First-principles data

According to r2SCAN meta-GGA, BaInO6ScW (No. 216) has a bulk modulus of 160 GPa. At the r2SCAN meta-GGA level, F4Gd4LaO8Te2Y3 (No. 99) shows a bulk modulus of 101 GPa. According to GGA-PBEsol, F3Mo2O15W4 (No. 164) has a bulk modulus of 181 GPa. At the r2SCAN meta-GGA level, Fe7O12Ta (No. 1) shows a bulk modulus of 191 GPa. At the r2SCAN+U level, AlF5Fe (No. 63) shows a bulk modulus of 100 GPa. According to r2SCAN meta-GGA, Be8CoNi4 (No. 166) has a bulk modulus of 171 GPa. According to r2SCAN meta-GGA, Fe2Pd (Immm) has a bulk modulus of 170 GPa. According to r2SCAN meta-GGA, GaIn6 (No. 123) has a bulk modulus of 42 GPa.